{"compound": "TiVCrFe", "space_group": "P4mm, No. 99", "method": "r²SCAN", "calculated energy gap [eV]": 0.00}
{"compound": "C17H16N2O3", "space_group": "P-1", "method": "HSE06", "calculated energy gap [eV]": 1.99}